Simulation summary

With r2SCAN meta-GGA, we obtain for a Ge dangling bond (backed by two Si and one Ge) with added F near the interface of SiO2 on relaxed Si0.5Ge0.5(001) (0.9 Å into the Si0.5Ge0.5 from interface 1) (remark: one site in one model; the site was built around H, so may be tight; a lower structure may be missing; not checked against measurements) a binding energy of F relative to an interstitial F 8.8 Å into the Si0.5Ge0.5, EF at the VBM of Si0.5Ge0.5 (positive = bound) of 1.90 eV, a binding energy (bound if positive) versus interstitial F at a depth of 8.8 Å in Si0.5Ge0.5, Fermi energy at mid-gap of Si0.5Ge0.5 of 1.90 eV and a F trapping energy relative to the F interstitial 8.8 Å into Si0.5Ge0.5 (positive = bound), EF = EC of Si0.5Ge0.5 of 1.31 eV.